At the HSE level, PbGe7O16 (P1) (no spin) shows a cell volume per atom of 16 Å^3/atom.
According to r²SCAN, the (001) facet of Zr2CuN2Se2 (P2/m) (slab: large) has an E_ads(H) from r2SCAN of 0.03 eV.
At the r²SCAN level, Ga2Si2O7 (C2/m) shows a theoretical E_gap of 4.6 eV.
According to r²SCAN, HfIr (Cmcm) has a cell volume per atom of 18 Å^3/atom.